Simulation summary

Q: What does r2SCAN give for the tetragonal V3Al (110) surface (space group P4/mmm) (film thickness 10.8 Å)?
A: The average DOS within approximately ±0.2 eV of the Fermi level is 0.870 states/eV per atom.

Task: estimate the HSE06 result for the (0001) surface of Sc4RhNi2 (space group R-3m) (7.2 Å film).
Answer: average DOS within approximately ±0.2 eV of the Fermi level 0.531 states/eV per atom

Q: What does PBEsol give for MgNi2As (space group Cmcm)?
A: The average DOS within approximately ±0.2 eV of the Fermi level is 0.478 states/eV per atom.

Task: estimate the PBEsol result for the trigonal MnFeCoNi (11-20) surface (space group P3m1) (film thickness 6.1 Å) (remark: doubtful: the cells may differ in a second way, such as a distortion that only some of them made, so their differences needn't come from the stated change).
Answer: average DOS within approximately ±0.2 eV of the Fermi level 1.128 states/eV per atom, spin polarization P close to the Fermi level -44.07 % and maximum spin magnetic moment on a single atom 3.840 μ_B